Simulation summary

Crystal; Symmetry; Functional; Colour CIELAB (L*); Colour CIELAB (a*); Colour CIELAB (b*); Colour CIELAB (C*)
AuNiSc2C; P4/mmm, no. 123; r2SCAN; 75; -5; 6; 8
V5P3; P63/mcm; r2SCAN; 81; -2; 0.00; 2